{"formula": "tetragonal (P42/nmc) ZrO2 with Si on 6.25% of the cation sites, with the dopants filling adjacent cation planes in turn, normal to the polar phase's c axis", "case": "stress-free, Zr30Si2O64 cell", "xc": "r2SCAN meta-GGA", "remark": "not checked against measurements", "short lattice constant of the pseudocubic cell [angstrom]": 5.073, "intermediate-length cell edge in the pseudocubic setting [angstrom]": 5.077, "max(apc, bpc, cpc) [angstrom]": 5.230}
{"formula": "NiScP", "sg": "Pnma, no. 62", "case": "r²SCAN meta-GGA geometry, axes labelled c, a, b from longest to shortest", "xc": "HSE06 hybrid DFT", "remark": "its Fermi surface is small, so slight doping could change this greatly; this method found a gap on its coarse mesh, which may be false", "product of bulk resistivity and electron mean free path for current along a, with constant mean free path [×10⁻¹⁶ Ω m²]": 992, "(ρ₀λ)_b, constant mean free path [×10⁻¹⁶ Ω m²]": 259, "ρ₀λ product along c (constant mean free path approximation) [×10⁻¹⁶ Ω m²]": 748, "product of bulk resistivity and electron mean free path ρ0λ (constant λ, conductivity averaged over directions) [×10⁻¹⁶ Ω m²]": 483}
{"formula": "(In, Sb) co-doped anatase TiO2 (4 In_Ti + 4 Sb_Ti in 8 f.u.)", "case": "lowest-energy arrangement identified, zero stress, space group I-4m2, ideal anatase cell setting with a ≤ b", "xc": "PBEsol on r2SCAN+rVV10 geometries", "remark": "not checked against measurements", "average a-axis dynamical effective charge of oxygen [e]": -2.11, "average Born dynamical charge of O along b [e]": -2.11, "mean O Born charge Z* parallel to the c axis [e]": -2.01}
{"formula": "Bi3CuZr5", "sg": "P6_3/mcm, no. 193", "case": "r2SCAN lattice parameters and atomic positions", "xc": "r2SCAN with spin–orbit coupling + Boltzmann transport with a constant mean free path", "remark": "the same calculation in r2SCAN missed its lab check; so anisotropic that a polycrystal's value can lie far from the mean", "ordinary RH (B ∥ a, B → 0, 295 K) [×10⁻¹⁰ m³/C]": 2.79, "ordinary Hall resistivity per unit field ρH/B at 295 K for weak B along c (negative for electron-like conduction) [×10⁻¹⁰ m³/C]": -9.59, "low-field ordinary Hall constant at 295 K, averaged over field directions (positive if hole-like) [×10⁻¹⁰ m³/C]": -1.34}
{"formula": "amorphous In-Ga-Zn oxide (In:Ga:Zn = 5:1:6)", "case": "O atom (bonded to 2 In and 1 Ga; to 1 In, 1 Ga and 1 Zn without the defect; 3.82 Å from the defect) at an O vacancy holding two H (charge 0; as two H on metals; the missing O was bonded to 2 In and 1 Ga; nearest metals Ga at 1.8 Å, In at 2.1 Å, Zn at 3.0 Å, In at 3.2 Å and Zn at 3.4 Å)", "xc": "LAK on r2SCAN geometries", "remark": "such values missed their lab check; a learned potential made the glass; includes a lasting rearrangement of the glass", "¹⁷O C_Q [MHz]": 5.18}
{"formula": "HfZrO4 (HZO)", "sg": "P-1, no. 2", "case": "P substitutional on Hf, ordered phase of the alloy", "xc": "DD-RSH-CAM", "nearest-neighbour P–O distance, charge state +1 [angstrom]": 1.51, "off-center displacement of P (charge state +1) [angstrom]": 0.70, "nearest-neighbour P–O distance, charge state -1 [angstrom]": 1.61, "off-center displacement of P (charge state -1) [angstrom]": 0.63}
{"formula": "unmodified (-111) face of monoclinic-phase ZrO2", "case": "reaction Zr* + 2 BBr3(g) → [2 B in Zr's place, with 2 Br adsorbed]* + ZrBr4(g) at a top Zr atom (originally bonded to 6 O), 1.33 nm² surface cell", "xc": "r2SCAN+rVV10", "remark": "not checked against measurements", "reaction energy for the conversion step [eV]": -5.76}
{"formula": "gaseous SiOCl(OH)⁻", "case": "doublet, anion of: chloro(hydroxo)oxosilicon", "xc": "ωB97X-D3(BJ)", "Hirshfeld spin on Cl": 0.12, "OH ligand Hirshfeld spin population": 0.08}
{"formula": "La-substituted wurtzite AlN (16.7% cation-site substitution)", "case": "(0001) layer biaxially strained by +2%, one Al40La8N48 quasirandom cell, no configurational averaging", "xc": "DFT-LDA", "remark": "the same calculation in r2SCAN+rVV10 missed its lab check", "kt2 (electromechanical coupling) [%]": 8.2}
{"formula": "layered hexagonal (held flat) Al0.75Sc0.25N with Gd on 4.17% of the cation sites", "case": "stress-free, one quasi-random Al34Sc12Gd2N48 cell", "xc": "r2SCAN+rVV10", "effective coordination of N atoms": 4.4, "average bond length of N [angstrom]": 2.006}
{"formula": "gas-phase reaction YCp3(NMe3) → YCp3 + NMe3", "xc": "a collision-limit estimate on ωB97M(2)//PBE0-D3(BJ)", "remark": "not checked against measurements", "maximum possible log10 k∞ at 200 °C, k∞ in s⁻¹": 11.9, "maximum possible log10 k∞ at 300 °C, k∞ in s⁻¹": 13.0}
{"formula": "amorphous multicomponent oxide with In, Ga and Zn cations in a mole ratio of 1:1:2", "case": "O atom (bonded to 1 In, 1 Ga and 2 Zn at 1.91 to 2.12 Å), pristine, quenched model 3", "xc": "r2SCAN meta-GGA", "remark": "such values missed their lab check; a learned potential made the glass", "¹⁷O C_Q [MHz]": 2.23, "quadrupole asymmetry parameter η": 0.63}
{"formula": "Nb-doped 2H-MoS2 (P63/mmc, 12.5% of Mo sites substituted, 2.3×10²¹ cm⁻³)", "case": "layered bulk, periodic dopants (q = 0), undoped r2SCAN+rVV10 cell, w/o SOC", "xc": "HSE06 on r2SCAN+rVV10 geometries", "remark": "not checked against measurements", "energy of the conduction valley at K relative to the band edge (undoped host) [eV]": 0.002}
{"formula": "defect complex of an oxygen vacancy and an added chlorine atom near the a-HfO2/a-InGaZn4O7 heterointerface", "case": "0.6 Å from interface 1 on the amorphous InGaZn4O7 side", "xc": "r2SCAN meta-GGA", "remark": "one site in one model; shallow levels aren't counted", "only stable charge state within the gap of amorphous InGaZn4O7 [e]": 1}
{"formula": "silicon dangling bond back-bonded to three silicon atoms near the interface of Si2N2O with Si(001)", "case": "1.0 Å into the Si from interface 2, total charge 0, reaction: Si-H → bare Si + H on a nearby anion", "xc": "HISS", "remark": "one path at one site in one model; the same calculation in HSE06 missed its lab check", "ΔE‡ (forward) [eV]": 2.83, "reverse energy barrier [eV]": 1.34, "reaction energy ΔEr (EFS − EIS) [eV]": 1.49}
{"formula": "gas-phase dissociative electron attachment e⁻ + AsH2(NHtBu) → AsH2 + NHtBu⁻", "xc": "B2GP-PLYP-D3(BJ)//ωB97X-D3(BJ)", "remark": "not checked against measurements", "thermochemical threshold at 0 K [eV]": 1.79}
{"formula": "step in which adsorbed Al(C2H5)3Cl and adsorbed Ta(CH3)3Cl react to give adsorbed Ta(C2H5)(CH3)3Cl and adsorbed Al(C2H5)2Cl on Al-terminated Al3Ta(110)", "xc": "harmonic transition-state theory on r2SCAN+rVV10//rev-vdW-DF2", "remark": "the same calculation in rev-vdW-DF2 missed its lab check on barriers; the barrier may be too low, as DFT didn't follow the whole path; a much lower path may exist; an earlier saddle may be higher", "log10(kf/s⁻¹) at 200 °C, per site at unit coverages": -9.2, "log10(kf/s⁻¹) at 300 °C, per site at unit coverages": -5.5, "log10(kf/s⁻¹) at 400 °C, per site at unit coverages": -2.9, "common logarithm of the rate constant of the back reaction in s⁻¹ per site, at 300 °C and unit coverages": -1.4}
{"formula": "gas-phase reaction e + CF3I → CF2I + F⁺ + 2e", "xc": "PBE0-D3(BJ)//ωB97X-D3(BJ)", "thermochemical threshold at 0 K [eV]": 22.41}
{"formula": "amorphous Si3N4 with 4.3 NH2 and 4.3 NH per nm²", "case": "tricarbonyl(trimethylenemethane)ruthenium adsorbed on a full inhibitor layer of butanoic acid (bound by nPrCOOH + NH2* → C4H7O2* + NH3; 4.3 per nm²), 1.16 nm² cell", "xc": "transition-state theory on HSE06-D3(BJ)//r2SCAN+rVV10", "remark": "not checked against measurements; one patch of a glass that a learned potential made; the slab has a lower form; with estimated vibrations", "log10 k_des (k_des in s⁻¹) for desorption of the intact molecule at 150 °C": 11.4, "log10 k_des (k_des in s⁻¹) for desorption of the intact molecule at 250 °C": 12.6}
{"formula": "fcc Rh STGB (Σ = 59, rotation axis [1-10], GB plane (553))", "xc": "r2SCAN meta-GGA", "remark": "not checked against measurements", "work of separation [J/m²]": 3.68}
{"formula": "amorphous multicomponent oxide with In, Ga and Zn cations in a mole ratio of 3:2:1", "case": "In atom (neighbours O at 2.11, 2.13, 2.15, 2.21, 2.22 and 2.37 Å; nearest metal Ga at 3.05 Å; 4.21 Å from the defect) at interstitial H (charge 0; as H on metal; nearest metals Zn at 1.7 Å, Ga at 2.5 Å, In at 2.8 Å, Ga at 2.9 Å and In at 2.9 Å)", "xc": "HSE06 on r2SCAN geometries", "remark": "a learned potential made the glass; this form is never the stable one in HSE06", "s-orbital spin population in the atom's PAW sphere [electrons]": -0.002, "p component of the local spin magnetization in the PAW sphere [electrons]": -0.001, "d-orbital spin population in the atom's PAW sphere [electrons]": 0.001}
{"formula": "dried amorphous SiO2, with strained, exposed Si and 1.4 free OH per nm²", "case": "C atom (bonded to 3 H and N; C-N 1.50 Å) of intact adsorbed Hf(NEtMe)4, coverage 0.69 per nm²", "xc": "r2SCAN ΔSCF on r2SCAN+rVV10 geometries", "remark": "not checked against measurements; one small patch, and a learned potential made the glass; the surface is metastable, as it has a lower form; at best metastable, as a reacted form is lower", "C 1s binding energy shift vs. C bound to 3 H and N in gaseous TEMAH [eV]": 0.70, "C 1s core-level shift in the initial-state approximation, referenced to C bonded to 3 H and one N in the free Hf(NEtMe)4 molecule [eV]": 1.40, "final-state contribution to the C 1s core-level shift relative to C bonded to 3 H and N in gas-phase Hf(NEtMe)4 [eV]": -0.70}
{"formula": "a Si vacancy near the interface of SiO2 on 4H-SiC(11-20)", "case": "0.7 Å into the 4H-SiC from interface 2, at a site bonded to 3 C + 1 O", "xc": "HSE06 hybrid DFT", "remark": "one site in one model; the defect moves or rebonds away from this site; this method missed its lab check", "A_iso(C-13) at the site of maximum spin density, q = +1 [MHz]": 223.2}
{"formula": "LuPd2Ge", "sg": "Pnma", "case": "r2SCAN structure, axes c < b < a", "xc": "PBEsol + Boltzmann transport with a constant mean free path", "remark": "the same calculation in r2SCAN missed its lab check", "ordinary RH (B ∥ a, B → 0, 295 K) [×10⁻¹⁰ m³/C]": -2.31, "normal Hall coefficient at 295 K (low field along b, negative for n-type conduction) [×10⁻¹⁰ m³/C]": -2.95, "ordinary Hall resistivity per unit field ρH/B at 295 K for weak B along c (negative for electron-like conduction) [×10⁻¹⁰ m³/C]": -10.4, "low-field ordinary Hall constant at 295 K, averaged over field directions (positive if hole-like) [×10⁻¹⁰ m³/C]": -5.23}
{"formula": "a-InGaZnO4 model prepared by cooling at 270 K/ps", "case": "Ga atom (with a share of the trapped electrons; neighbours O at 1.89, 1.90 and 1.91 Å; nearest metal Ga at 2.37 Å; 2.28 Å from the defect) at interstitial H (charge -1; as a hydroxyl; nearest metals Ga at 2.3 Å, Ga at 2.6 Å, In at 2.9 Å, Ga at 2.9 Å and Zn at 3.0 Å)", "xc": "r2SCAN ΔSCF", "remark": "not checked against measurements; a learned potential made the glass; metals trap two of the electrons, and in HSE06 such forms are almost never as stable as charge +1; includes a lasting rearrangement of the glass; without the cell's charged background, about 0.2 eV higher per unit of positive charge", "Ga 2p core-level binding energy shift relative to the Ga average in the defect-free film [eV]": 0.03}
{"formula": "cubic boron arsenide", "sg": "F-43m, no. 216", "case": "interstitial F, charge state +1", "xc": "r2SCAN meta-GGA", "remark": "rough, as an atom is too loosely held to be harmonic; its structure depends on the supercell's size", "radial force constant of the shortest F–B pair [eV/Å²]": 12.4, "radial force constant of the shortest F–As pair [eV/Å²]": 7.7, "radial F–As force constant kr (2nd closest neighbouring As atom) [eV/Å²]": 5.3, "radial F–B force constant kr (2nd closest neighbouring B atom) [eV/Å²]": 2.7, "k_stretch(F–B) for the 3rd nearest B [eV/Å²]": 2.4}
{"formula": "hydroxylated α-Al2O3(0001) surface with 15.3 bridging OH groups per nm²", "case": "band of the bend of OH bonded to two Al (the 3rd highest in wavenumber of 4 such; 2 modes per cell) at the reacting site before the step O-H* + SiMe3Cl → O-SiMe3* + HCl, cell area 1.4 nm²", "xc": "DFT (PBEsol)", "remark": "such values missed their lab check in r2SCAN+rVV10; less sure, as it couples to atoms that were held", "intensity-weighted band center in the harmonic approximation [cm⁻¹]": 779}
{"formula": "4H-silicon carbide", "case": "Ru substitutional on Si, 4H, hex. Si lattice site, uncharged", "xc": "HSE06 hybrid DFT", "remark": "from a small supercell, whose images affect the defect strongly", "Ru–C distance to the 3 nearest C neighbors [angstrom]": 1.97, "radial force constant kr between Ru and each of its 3 nearest C neighbours [eV/Å²]": 11.8, "4th shortest Ru–C interatomic distance [angstrom]": 2.00, "bond-stretching force constant k between Ru and its 4th closest C atom [eV/Å²]": 12.1}
{"formula": "2H-aluminum nitride", "case": "interstitial Ni, defect charge +2, spin magnetic moment 2 μB", "xc": "HSE06 hybrid DFT", "on-site spring constant k_min of nickel in the most compliant direction [eV/Å²]": 14.1, "middle eigenvalue of the on-site force-constant matrix of Ni [eV/Å²]": 21.5, "on-site force constant of Ni along the stiffest direction [eV/Å²]": 21.5}
{"formula": "aqueous [ZnF(H2O)5]⁺", "case": "octahedral, singlet", "xc": "B3LYP-D4/C-PCM with no outer waters", "O–H bond length for the most positively charged H [angstrom]": 0.971, "vibrational zero-point energy [kJ/mol]": 321.1, "coordination number of Zn": 6}
{"formula": "amorphous HfO2 surface with an OH density of 6.7 nm⁻²", "case": "reaction HfCl4 → HfCl3* + Cl* at a full inhibitor layer of 2,2,6,6-tetramethyl-3,5-heptanedione (enol) (bound by Hthd + OH* → C11H19O2* + H2O; 1.7 per nm²), 1.19 nm² supercell", "xc": "r2SCAN+rVV10", "remark": "not checked against measurements; in the adsorbed product the ligand only bridges to the surface; one patch of a glass that a learned potential made", "energy change of reaction from isolated reactants to adsorbed products [eV]": -0.68}
{"formula": "SiO2 on Si(001)", "case": "Si dangling bond (backed by three Si, a model of the Pb1 centre) with added OH near the interface, 0.7 Å into the Si from interface 2", "xc": "HISS", "remark": "one site in one model; shallow levels aren't counted; a lower structure may be missing", "single stable charge state over the full range of EF in the Si gap [e]": 0.00}